First-principles data

With PBEsol, we obtain for RuHfGe (Pnma, orthorhombic) a formation energy of -0.73 eV per atom.
Calculations on Ti₂Sn₂CaSr₂BaO₁₂ (R3m, rhombohedral) with r2SCAN yield a formation energy of -2.96 eV per atom.
With rev-vdW-DF2, we obtain for vanadium disulfide (R-3m, rhombohedral) a formation energy of -1.03 eV per atom.
With vdW-DF3-opt1, we obtain for fluorite-type strontium chloride a formation energy of -2.76 eV per atom. Experimentally, SrCl2 (Fm-3m) has a formation enthalpy of -828.9 kJ/mol (cubic, 298 K).
Calculations on NiMg₂SrF₈ (P2/m, monoclinic) with HSE06 (remark: doubtful: it includes the strain energy of another functional's geometry) yield a formation energy of -3.40 eV per atom.
With rVV10, we obtain for C₃H₃BrN₂O₃ (P2₁/m, monoclinic) a formation energy of -0.15 eV per atom.
Calculations on copper silver selenide (P6₃/mmc, hexagonal) with LDA yield a formation energy of 0.06 eV per atom.
Calculations on Ni₇Rh₃ (C2/m, monoclinic) with r2SCAN (remark: doubtful: it includes the strain energy of another functional's geometry) yield a formation energy of 0.02 eV per atom.
With PET-OMat-S (machine-learned potential), we obtain for Pd₂Cu₇La₃ (R-3m, rhombohedral) a formation energy of -0.28 eV per atom.
With MS-PBEl, we obtain for TiHf₂Se₆ (C2/m, monoclinic) (remark: doubtful: it includes the strain energy of another functional's geometry) a formation energy of -1.25 eV per atom.
Calculations on AlGaAu₂Sr (I-4m2, tetragonal) with OFR2 yield a formation energy of -0.63 eV per atom.
Calculations on GaCo₄Mn₃ (P4/mmm, tetragonal) with PBEsol yield a formation energy of -0.10 eV per atom.
Calculations on Cu₅Hg (P-62m, hexagonal) with PBEsol yield a formation energy of 0.07 eV per atom.
Calculations on HgP₂ (R3m, rhombohedral) with r²SCAN+rVV10 yield a formation energy of 0.04 eV per atom.
Calculations on iron(III) telluride (R-3, rhombohedral) with HSE06 (remark: doubtful: it includes the strain energy of another functional's geometry) yield a formation energy of 0.09 eV per atom.
With WC, we obtain for MoLi₃O₃Cl₃ (R3, rhombohedral) (remark: doubtful: it includes the strain energy of another functional's geometry) a formation energy of -1.84 eV per atom.
Calculations on Hf5W4 (P-3m1) with PET-OMat-S (machine-learned potential) yield a formation energy of 0.12 eV per atom.
Calculations on LiSrSb (P6₃/mmc, hexagonal) with LDA yield a formation energy of -1.01 eV per atom.
With PBEsol, we obtain for Nb6PdGa (Pm-3) a formation energy of -0.19 eV per atom.
Calculations on Ga₂Pt₂La (P4/nmm, tetragonal) with PET-OMAD-S (machine-learned potential) yield a formation energy of -0.96 eV per atom.
With r2SCAN, we obtain for NbTaN₂ (Pmm2, orthorhombic) (Pmm2 atomic arrangement with 25% mixed pairs) a formation energy of -1.38 eV per atom.
Calculations on W₃TaS₅Te₃ (P3m1, trigonal) with HSE06+D3(BJ) (remark: doubtful: it includes the strain energy of another functional's geometry) yield a formation energy of -0.67 eV per atom.
Calculations on CrS (P63/mmc) with HSE06 (remark: not the ground state) yield a formation energy of -0.85 eV per atom. When CrS (phase not stated) is measured, the formation enthalpy is -0.807 eV/atom (298 K).
With r²SCAN-L, we obtain for U₂N₂Se (P-3m1, trigonal) a formation energy of -1.83 eV per atom.